Simulation summary

Q: What does GGA-PBEsol give for Si5CGe4 (I-4m2) (at 3 GPa) (remark: without LO-TO splitting)?
A: The highest phonon wavenumber at q = 0 (without LO–TO splitting) is 531 cm-1.

Q: What does GGA-PBEsol give for rubidium hydrosulfide (Cmcm) ((001) in-plane biaxial strain of +2%, no out-of-plane cell relaxation) (remark: without LO-TO splitting)?
A: The highest phonon wavenumber at q = 0 (without LO–TO splitting) is 2543 cm-1.

Task: estimate the GFN1-xTB (tight binding) result for Ge₃Si₆Sn (R3m) (remark: without LO-TO splitting).
Answer: highest phonon wavenumber at q = 0 (without LO–TO splitting) 473 cm-1

Task: estimate the EAM (force field) result for AuFe₄Zr (F-43m) (remark: without LO-TO splitting).
Answer: highest phonon wavenumber at q = 0 (without LO–TO splitting) 415 cm-1